Simulation summary

r2SCAN+rVV10 run on IrSe2F (P3m1) finished: exfoliation energy per unit area = 18.3 meV/Å^2, exfoliation energy per atom = 57 meV atom⁻¹, work function difference ΔΦ between the two faces of the monolayer = 1.25 eV, layer thickness between outermost atomic planes = 4.12 Å
r2SCAN+rVV10 run on ZnScTe (R-3m, no. 166) finished: exfoliation energy per unit area = 16.4 meV/Å^2, exfoliation energy per atom = 44 meV atom⁻¹, E_exf (lower-energy stacking) = 17.7 meV/Å^2, density of states D(E_F) of the free-standing layer = 0.26 per eV per atom, monolayer band overlap = 0.58 eV
r2SCAN+rVV10 run on Pb5Sb2S8 (P-3m1, no. 164) finished: exfoliation energy per unit area = 18.3 meV/Å^2, exfoliation energy per atom = 18 meV atom⁻¹, ionisation energy of the monolayer = 5.78 eV, monolayer electron affinity χ = 5.15 eV
r2SCAN+rVV10 run on Mn3CrS8 (R-3m, no. 166) finished: exfoliation energy per unit area = 19.4 meV/Å^2, exfoliation energy per atom = 61 meV atom⁻¹, E_exf (lower-energy stacking) = 20.1 meV/Å^2, density of states D(E_F) of the free-standing layer = 0.19 per eV per atom, work function difference ΔΦ between the two faces of the monolayer = 0.01 eV
r2SCAN+rVV10 run on NiSbSe4 (P2/m, no. 10) finished: exfoliation energy per unit area = 21.2 meV/Å^2, exfoliation energy per atom = 82 meV atom⁻¹, density of states D(E_F) of the free-standing layer = 0.21 per eV per atom, monolayer band overlap = 0.05 eV, single-layer work function Φ = 5.34 eV
r2SCAN+rVV10 run on LiPH2Se2 (C2/m, no. 12) finished: exfoliation energy per unit area = 16.1 meV/Å^2, exfoliation energy per atom = 47 meV atom⁻¹, ionisation energy of the monolayer = 5.38 eV, monolayer electron affinity χ = 2.70 eV, layer thickness between outermost atomic planes = 4.66 Å
r2SCAN+rVV10 run on AsSe (Pmma, no. 51) finished: exfoliation energy per unit area = 11.3 meV/Å^2, exfoliation energy per atom = 53 meV atom⁻¹, E_exf (lower-energy stacking) = 19.2 meV/Å^2, density of states D(E_F) of the free-standing layer = 0.09 per eV per atom, monolayer band overlap = 0.38 eV
r2SCAN+rVV10 run on CuBrCl4 (C2/c) finished: exfoliation energy per unit area = 8.6 meV/Å^2, exfoliation energy per atom = 30 meV atom⁻¹, E_exf (lower-energy stacking) = 13.4 meV/Å^2, ionisation energy of the monolayer = 7.38 eV, monolayer electron affinity χ = 6.92 eV
r2SCAN+rVV10 run on TiNbSe4 (C2/m, no. 12) finished: exfoliation energy per unit area = 23.2 meV/Å^2, exfoliation energy per atom = 83 meV atom⁻¹, density of states D(E_F) of the free-standing layer = 0.41 per eV per atom, single-layer work function Φ = 5.21 eV, layer thickness between outermost atomic planes = 3.21 Å
r2SCAN+rVV10 run on TlSbO3 (P-31c, no. 163) finished: exfoliation energy per unit area = 17.1 meV/Å^2, exfoliation energy per atom = 42 meV atom⁻¹, ionisation energy of the monolayer = 5.97 eV
r2SCAN+rVV10 run on GeVTe3 (R-3, no. 148) finished: exfoliation energy per unit area = 20.0 meV/Å^2, exfoliation energy per atom = 83 meV atom⁻¹, ionisation energy of the monolayer = 5.25 eV
r2SCAN+rVV10 run on Th(C2O4)2·2H2O (C2/c) finished: exfoliation energy per unit area = 30.1 meV/Å^2, exfoliation energy per atom = 66 meV atom⁻¹, exfoliation energy of the unrelaxed monolayer = 42.6 meV/Å^2, ionisation energy of the monolayer = 6.79 eV
r2SCAN+rVV10 run on Cr2Se2ICl (Pmm2, no. 25) finished: exfoliation energy per unit area = 16.1 meV/Å^2, exfoliation energy per atom = 49 meV atom⁻¹, work function difference ΔΦ between the two faces of the monolayer = 0.65 eV, net moment μ_net of the free-standing layer = 6 μB per formula unit
r2SCAN+rVV10 run on PtTe2 (P6_3mc, no. 186) finished: exfoliation energy per unit area = 24.4 meV/Å^2, exfoliation energy per atom = 113 meV atom⁻¹, ionisation energy of the monolayer = 4.91 eV
r2SCAN+rVV10 run on NbS2 (P-6m2, no. 187) finished: exfoliation energy per unit area = 14.0 meV/Å^2, exfoliation energy per atom = 45 meV atom⁻¹, E_exf (lower-energy stacking) = 22.3 meV/Å^2, ionisation energy of the monolayer = 6.33 eV
r2SCAN+rVV10 run on Cu(IO3)2·2H2O (P2_1/c, no. 14) finished: exfoliation energy per unit area = 65.4 meV/Å^2, exfoliation energy per atom = 114 meV atom⁻¹, ionisation energy of the monolayer = 7.11 eV
r2SCAN+rVV10 run on ordered Hf0.75Zr0.25Se2 (R-3m, no. 166) finished: exfoliation energy per unit area = 16.6 meV/Å^2, exfoliation energy per atom = 68 meV atom⁻¹, E_exf (lower-energy stacking) = 18.8 meV/Å^2, ionisation energy of the monolayer = 5.92 eV
r2SCAN+rVV10 run on ZrHTeI (R3m, no. 160) finished: exfoliation energy per unit area = 21.5 meV/Å^2, exfoliation energy per atom = 66 meV atom⁻¹, work function difference ΔΦ between the two faces of the monolayer = 1.24 eV, layer thickness between outermost atomic planes = 4.03 Å
r2SCAN+rVV10 run on AuAlS2 (C2/c) finished: exfoliation energy per unit area = 12.8 meV/Å^2, exfoliation energy per atom = 63 meV atom⁻¹, ionisation energy of the monolayer = 6.49 eV, monolayer electron affinity χ = 3.17 eV
r2SCAN+rVV10 run on BiCrSe3 (P21/m) finished: exfoliation energy per unit area = 18.0 meV/Å^2, exfoliation energy per atom = 47 meV atom⁻¹, E_exf (lower-energy stacking) = 18.5 meV/Å^2
r2SCAN+rVV10 run on Y2MoTe3O12 (Pnma, no. 62) finished: exfoliation energy per unit area = 38.6 meV/Å^2, exfoliation energy per atom = 62 meV atom⁻¹, exfoliation energy of the unrelaxed monolayer = 49.0 meV/Å^2
r2SCAN+rVV10 run on YPu2I6 (C2/m) finished: exfoliation energy per unit area = 13.4 meV/Å^2, exfoliation energy per atom = 68 meV atom⁻¹, density of states D(E_F) of the free-standing layer = 0.71 per eV per atom, single-layer work function Φ = 3.78 eV, net moment μ_net of the free-standing layer = 12.57 μB per formula unit
r2SCAN+rVV10 run on NbNiS2 (P21/c) finished: exfoliation energy per unit area = 24.1 meV/Å^2, exfoliation energy per atom = 68 meV atom⁻¹, single-layer work function Φ = 5.23 eV, layer thickness between outermost atomic planes = 3.89 Å, stacking period per layer in the parent crystal = 6.16 Å
r2SCAN+rVV10 run on In3Te4 (R-3m) finished: exfoliation energy per unit area = 17.9 meV/Å^2, exfoliation energy per atom = 41 meV atom⁻¹, density of states D(E_F) of the free-standing layer = 0.19 per eV per atom, single-layer work function Φ = 5.09 eV, layer thickness between outermost atomic planes = 10.53 Å
r2SCAN+rVV10 run on LiPdCl4 (P-1) finished: exfoliation energy per unit area = 14.0 meV/Å^2, exfoliation energy per atom = 52 meV atom⁻¹, ionisation energy of the monolayer = 7.28 eV, monolayer electron affinity χ = 6.38 eV
r2SCAN+rVV10 run on HfSe3 (P2_1/m, no. 11) finished: exfoliation energy per unit area = 20.6 meV/Å^2, exfoliation energy per atom = 52 meV atom⁻¹, ionisation energy of the monolayer = 5.60 eV
r2SCAN+rVV10 run on Ba8IrAu2 (C2/m) finished: exfoliation energy per unit area = 36.0 meV/Å^2, exfoliation energy per atom = 227 meV atom⁻¹, density of states D(E_F) of the free-standing layer = 0.84 per eV per atom, single-layer work function Φ = 2.44 eV, layer thickness between outermost atomic planes = 5.29 Å
r2SCAN+rVV10 run on C4H7LiO2 (P21/c) finished: exfoliation energy per unit area = 8.7 meV/Å^2, exfoliation energy per atom = 7 meV atom⁻¹, ionisation energy of the monolayer = 6.41 eV, monolayer electron affinity χ = 0.72 eV, layer thickness between outermost atomic planes = 10.90 Å
r2SCAN+rVV10 run on CoV2Te6 (C2/m, no. 12) finished: exfoliation energy per unit area = 24.9 meV/Å^2, exfoliation energy per atom = 101 meV atom⁻¹, exfoliation energy of the unrelaxed monolayer = 30.4 meV/Å^2, density of states D(E_F) of the free-standing layer = 0.31 per eV per atom, single-layer work function Φ = 5.07 eV
r2SCAN+U+rVV10 run on Mn3FeCl8 (C2/m, no. 12) finished: exfoliation energy per unit area = 12.6 meV/Å^2, exfoliation energy per atom = 49 meV atom⁻¹, ionisation energy of the monolayer = 7.24 eV, monolayer electron affinity χ = 4.15 eV
r2SCAN+rVV10 run on Pt2VSe3 (P21/m) finished: exfoliation energy per unit area = 22.7 meV/Å^2, exfoliation energy per atom = 69 meV atom⁻¹, E_exf (lower-energy stacking) = 24.5 meV/Å^2, density of states D(E_F) of the free-standing layer = 0.41 per eV per atom, single-layer work function Φ = 5.17 eV
r2SCAN+rVV10 run on Ge2SiAs3 (C2/m, no. 12) finished: exfoliation energy per unit area = 18.0 meV/Å^2, exfoliation energy per atom = 61 meV atom⁻¹, ionisation energy of the monolayer = 5.58 eV, monolayer electron affinity χ = 3.73 eV